{"compound": "Al17O21N3", "space_group": "P1", "system": "Al vacancy, site 1a at 0.0 1.0 0.51, in the growth that favours it most", "method": "r2SCAN with HSE06 band edges", "remark": "further charges may be stable", "defect formation energy of the -2 charge state for E_F at the valence band edge [eV]": 9.50, "defect formation energy of the -3 charge state for E_F at the valence band edge [eV]": 12.17}
{"compound": "Y3Pd2Si3", "space_group": "Cmcm", "system": "(100) surface, ending in Y3Pd2Si3 over Y3Pd2Si3", "method": "r2SCAN", "work function Φ [eV]": 3.83}
{"compound": "tetragonal InAlP₂ (112)", "space_group": "P-4m2, #115", "system": "outermost layer P, subsurface InAl, from the bulk band edges", "method": "r2SCAN", "ionisation energy [eV]": 5.59}
{"compound": "stannite Cu2ZnSiS4", "space_group": "I-42m", "system": "S vacancy", "method": "r2SCAN with HSE06 band edges", "transition level ε(2+/0) measured from the VBM [eV]": 0.40, "transition level ε(2+/0) measured down from the CBM [eV]": 2.15}
{"compound": "ordered inverse spinel MgGa₂O₄", "space_group": "P4₁22, #91", "system": "zinc incorporated on the gallium sublattice (Zn(Ga)), 4c site (0.25, 0.25, 0.38), most favorable growth conditions for this defect", "method": "r2SCAN with HSE06 band edges", "remark": "further charges may be stable", "defect formation energy E^f for a mid-gap Fermi level [eV]": 0.70}
{"compound": "CoSbS", "space_group": "Pbca", "system": "(100) surface, ending in SbS over Co, from the bulk band edges", "method": "HSE06", "ionisation energy [eV]": 5.32}
{"compound": "orthorhombic HgCdS₂", "space_group": "Pna2₁, #33", "system": "sulfur self-interstitial (Sᵢ)", "method": "r2SCAN+rVV10 with HSE06 band edges", "zero-phonon line (ZPL) for electron capture at q = +1 [eV]": 0.76, "structural relaxation energy after a defect of charge +1 captures an electron [eV]": 0.39, "mean energy of the phonons coupled to electron capture by a center of charge +1 [meV]": 35, "lower bound on the HR factor for electron capture at charge +1": 11.0, "classical barrier for electron capture by multiphonon emission at a center of charge +1 [eV]": 0.09, "peak photon energy emitted if electron capture by the +1 charge state is radiative [eV]": 0.37}
{"compound": "BN", "system": "gallium hopping between interstitial positions, zinc-blende, q=+1", "method": "r2SCAN", "remark": "this method missed its lab check", "migration energy E_m for 3D transport [eV]": 5.37}
{"compound": "orthorhombic LaCuSnS₃", "space_group": "Cmcm, #63", "method": "r2SCAN", "cell volume per atom [Å3/atom]": 23.2}
{"compound": "rhombohedral K₂Pb(SO₄)₂", "space_group": "R-3m, #166", "system": "fluorine incorporated on the oxygen sublattice (F(O)), 6c site (0, 0, 0.33), most favorable growth conditions for this defect", "method": "r2SCAN with HSE06 band edges", "defect formation energy E^f for a mid-gap Fermi level [eV]": 1.18}
{"compound": "monoclinic MgZnSe₂", "space_group": "Cm, #8", "system": "zinc antisite on the selenium site (Zn(Se)), site at 0.93 0 0.32, multiplicity 2, Wyckoff letter a", "method": "r2SCAN+rVV10 with HSE06 band edges", "remark": "further charges may be stable", "transition level ε(2+/+) measured from the VBM [eV]": 1.36, "transition level ε(2+/+) measured down from the CBM [eV]": 1.64, "transition level ε(+/0) measured from the VBM [eV]": 1.61, "transition level ε(+/0) measured down from the CBM [eV]": 1.38, "transition level ε(0/-) measured from the VBM [eV]": 2.64, "transition level ε(0/-) measured down from the CBM [eV]": 0.36}
{"compound": "triclinic NaCuZr₂F₁₁ (010)", "space_group": "P-1, #2", "system": "outermost layer F, subsurface NaF and F, from the bulk band edges", "method": "r2SCAN", "ionisation energy [eV]": 6.40}
{"compound": "rhombohedral Ca₃HgCl₈", "space_group": "R-3m, #166", "method": "r2SCAN+rVV10", "nearest-neighbour Hg–Cl distance [Å]": 2.70, "nearest-neighbour Ca–Cl distance [Å]": 2.72}
{"compound": "hexagonal Cs₃B₆H₁₂Se₄Br (11-20)", "space_group": "P6₃mc, #186", "system": "outermost layer 2 H, subsurface Cs, from the bulk band edges", "method": "r2SCAN", "E_vac − E_CBM [eV]": 0.46}
{"compound": "monoclinic Ba₂CaIn₂P₄ (010)", "space_group": "C2/m, #12", "system": "outermost layer Ba₂CaIn₂P₄, subsurface Ba₂CaIn₂P₄, from the bulk band edges", "method": "r2SCAN+rVV10", "E_vac − E_CBM [eV]": 2.92}
{"compound": "scheelite SrWO₄", "space_group": "I4₁/a, #88", "system": "strontium hopping between interstitial positions, ion charge: 2, path: the easiest", "method": "r2SCAN on a learned potential's paths", "migration energy [eV]": 0.45}